Simulation summary

At the TASK level, a-ZrO2/a-Al2O3 interface with a nearby oxygen vacancy (within non-crystalline ZrO2, 5.4 Å from interface no. 1) (remark: one site in one model; shallow levels aren't counted; a lower structure may be missing) shows a stable charge state q at EF = EV (amorphous ZrO2) of 2 e and a stable defect charge for the Fermi level at the bottom of the conduction band of amorphous ZrO2 of 0.00 e.